Computed values

1. HfSe2/Ga2Se3 heterobilayer with polar α-In2Se3-type Ga2Se3, 1×1-on-1×1 interface, polar layer strained to the common lattice, its dipole oriented away from the HfSe2 adjoining its hexacoordinate side: HSE06-D3(BJ) on r2SCAN+rVV10 geometries (remark: not checked against measurements) electrostatic potential offset of the upper vacuum from the lower vacuum -1.328 V